Computed values

Crystal	Space group	Case	Method	out-of-plane displacement of outer thallium atoms (positive away from the slab centre) [Å]
TlCrTe2	P-3m1	(0001) surface, ending in half a plane of Tl over Te	r2SCAN+rVV10	-0.36